With DFT-HSE06, we obtain for interstitial O near the interface of amorphous SiO2 on amorphous InGaZnO4 (model 2) (4.0 Å into the amorphous InGaZnO4 from interface 2, bonded to 2 In + 1 Zn at charge +2, bonded to 2 In + 1 Zn at charge -2) (remark: one site in one model; the defect moves or rebonds away from this site; this method missed its lab check) an isotropic O-17 hyperfine coupling of the atom with the most spin (charge state +1) of -54.9 MHz.